Formula  System  Functional  Remark  Result
slab model of the orthorhombic Pca21 ZrO2 (110) surface (free-standing, 8 cation layers)  polar axis along c, 1 O per surface replaced by 2 F each, per 37 Å² cell  r²SCAN+rVV10  not checked against measurements  mean interplanar spacing of cation planes 1 and 2 over both film surfaces, indexed from each surface inwards 1.497 Å; mean interplanar spacing of cation planes 2 and 3 over both film surfaces, indexed from each surface inwards 2.112 Å; mean interplanar spacing of cation planes 3 and 4 over both film surfaces, indexed from each surface inwards 1.583 Å; mean interplanar spacing of cation planes 4 and 5 over both film surfaces, indexed from each surface inwards 2.067 Å
m-HfO2 (110) slab in vacuum (P21/c, 6 cation layers)  bare surfaces  r²SCAN+rVV10  not checked against measurements  mean interplanar spacing of cation planes 1 and 2 over both film surfaces, indexed from each surface inwards 1.243 Å; mean interplanar spacing of cation planes 2 and 3 over both film surfaces, indexed from each surface inwards 2.280 Å; mean interplanar spacing of cation planes 3 and 4 over both film surfaces, indexed from each surface inwards 1.375 Å
slab model of the orthorhombic Pca21 Hf0.5Zr0.5O2 (011) surface (free-standing, 8 cation layers)  spontaneous polarization along c, Hf/Zr/Hf/Zr plane sequence, top and bottom surfaces each with 1 HF added per 37 Å²  r²SCAN+rVV10  not checked against measurements; it may have no barrier to the lower form; only metastable  separation of cation layers 1 and 2 (layer 1 at the face with positive polarization charge) 1.469 Å; separation of cation layers 2 and 3 (layer 1 at the face with positive polarization charge) 1.975 Å; separation of cation layers 3 and 4 (layer 1 at the face with positive polarization charge) 1.717 Å; separation of cation layers 4 and 5 (layer 1 at the face with positive polarization charge) 1.903 Å; separation of cation layers 5 and 6 (layer 1 at the face with positive polarization charge) 1.672 Å; separation of cation layers 6 and 7 (layer 1 at the face with positive polarization charge) 1.941 Å